Computed values

Within PBEsol+D3, triclinic Ga$_6$AsP$_4$N in P1 is found to have an energy relative to the composition-weighted average of Ga$_3$P$_2$N and Ga$_3$AsP$_2$ in their Cc forms of 34.17 meV/atom.